Computed values

1. Bi4S2Se (R-3m): G0W0@HSE06 with spin-orbit coupling G₀W₀ margin of the topological class 0.25 eV